Hf₂Au₃(100) surface [P4/nmm], d_slab = 8.8 Å
functional: HSE06
remark: doubtful: it includes the strain energy of another functional's geometry
E_surf: 2.05 J/m^2

Cu₄As(110) surface [I4/m], d_slab = 12.3 Å
functional: HSE06
density of electronic states g(E) within roughly 0.2 eV on either side of the Fermi level: 0.182 states/eV per atom

Hf3ZrN4 [C2/c]
functional: r2SCAN
mean atomic volume: 11.6 A^3/atom

Zr₂MoAu [P4/mmm]
functional: r2SCAN+SOC
density of electronic states g(E) within roughly 0.4 eV on either side of the Fermi level: 0.749 states/eV per atom

Ba₂N₂At(010) surface [C2/c], d_slab = 6.6 Å
functional: HSE06
remark: doubtful: it includes the strain energy of another functional's geometry
E_surf: 0.32 J/m^2

La3Ag5Zn6 [C2/m], neutral Ag-on-La antisite (17-fold site), 28-atom cell
functional: LDA
density of electronic states g(E) within roughly 0.4 eV on either side of the Fermi level: 0.525 states/eV per atom

In₅GaNAs₅ [P1], neutral vacancy on the indium sublattice (site 3 of 5), 24-atom supercell
functional: r2SCAN
calculated HOMO-LUMO gap: 0.000 eV

TaWMo₂(010) surface [Imm2], d_slab = 6.7 Å
functional: r2SCAN
E_surf: 3.27 J/m^2

Rb2PdSe2 [Immm], Ba substituting for Rb, 1 in 16
functional: PBEsol
calculated largest Eg near the Fermi energy: 0.768 eV
calculated HOMO-LUMO gap: 0.000 eV

In2AlP3 [Cm], (010) surface, 18.3 Å film
functional: HSE06
nearest-neighbor distance averaged over all atoms: 2.426 Å
distance between the top and bottom atomic planes of the slab: 16.87 Å
shortest interatomic contact: 2.334 Å

Ta₅Mo(010) surface [Cmmm], d_slab = 20.8 Å
functional: HSE06
density of electronic states g(E) within roughly 0.2 eV on either side of the Fermi level: 0.940 states/eV per atom

NbW₂Mo [F-43m], rhenium replacing tungsten (next to 4 Mo and 4 W), 1 out of 16
functional: r2SCAN
lattice parameter a: 6.378 Å
average distance from the impurity site to the 8 nearest atoms: 2.752 Å
per-atom volume change ΔV/V0: -0.276 %